DFT results

[DFT-r2SCAN] N on O's site in amorphous In-Ga-Zn oxide (In:Ga:Zn = 2:1:1), at an O site originally bonded to Ga at 1.83 Å, Ga at 1.88 Å, In at 2.12 Å, Fermi level at the conduction band minimum, against ½N2 and ½O2 (remark: a learned potential made the glass; not checked against measurements, and a related check on crystals missed; one site in one model): formation energy (charge +1) = 5.13 eV, formation energy (charge -1) = 4.14 eV